PET-OMat-S (machine-learned potential) run on Sc4PtAu2Ga (No. 166), with the lattice vectors of Sc4PtCu2Ga finished: elastic stiffness c44 = 34.78 GPa, Poisson's ratio (Voigt–Reuss–Hill average) = 0.370, longitudinal wave velocity of the polycrystalline aggregate = 4.463 km s⁻¹, isotropic aggregate VS = 2.026 km s⁻¹, ΘD (elastic) = 260.1 K
PBEsol run on BiSbOSe2 (No. 36) finished: cell volume per atom = 22.9 A^3/atom
revTPSS run on SrPb2Se3 (No. 71) finished: me* = 0.22 m0
MACE-MPA-0 (machine-learned potential) run on BaHfPb2O6 (No. 216) finished: lowest optical-branch frequency at the BZ center (negative for an imaginary mode) = -156.3 cm-1
PET-MAD-S 1.6 (machine-learned potential) run on Ge7S6Te (No. 166) finished: cell volume per atom = 20.9 A^3/atom
r²SCAN run on Ga2AlB2As5 (No. 8), +0.5% equibiaxial strain in (010) finished: unit-cell parameter a = 19.85 angstrom, unit-cell edge length b = 3.732 angstrom, lattice constant c = 5.326 angstrom, mass density = 4.913 g cm⁻³, average nearest-neighbor distance = 2.223 angstrom, minimum first-shell coordination distance d_min of B = 2.101 angstrom
MACE-MPA-0 (machine-learned potential) run on Al6N2P3As (No. 156) finished: bulk modulus B0 = 101 GPa
PET-MAD-S 1.6 (machine-learned potential) run on Pb2Hg2SnSe5 (No. 160) (remark: without LO-TO splitting) finished: highest phonon wavenumber at q = 0 (without LO–TO splitting) = 150 cm-1
r²SCAN run on RuNiPd4 (No. 38) finished: net spin moment = 0.73 μB per atom
EAM (force field) run on MgAu5Ag2 (No. 139), -1.5% equibiaxial strain in (100) finished: E(ε) − E(0) = 1.874 meV/atom, half-trace of the in-plane stress tensor (compression negative) = -1.261 GPa
PBE0 run on Sn3PtS6Se2 (No. 156) finished: computed direct band gap = 2.851 eV
r²SCAN run on scandium oxide (Sc2O3) (No. 61), +1.2% equibiaxial strain in (100) finished: mh* (harmonic average over directions) = 1.493 m0, E(ε) − E(0) = 3.213 meV/atom, half-trace of the in-plane stress tensor (compression negative) = 3.674 GPa